- Ag3In3Sb2 (space group Pmm2): PBEsol (remark: doubtful: it includes the strain energy of another functional's geometry) formation energy per atom 0.09 eV/atom
- HgSO4 (space group F-43m): LDA (remark: doubtful: it includes the strain energy of another functional's geometry) formation energy per atom -1.11 eV/atom; vs expt.: HgSO4 (Pmn21): formation enthalpy = -704.17 kJ/mol (298 K)
- β-Sn₃N₄ (space group P6₃/m): PBE+D3(BJ) (remark: doubtful: it includes the strain energy of another functional's geometry) formation energy per atom 0.23 eV/atom
- BaNbMnBi₂ (space group I4̄m2): MS2 (remark: doubtful: it includes the strain energy of another functional's geometry) formation energy per atom -0.18 eV/atom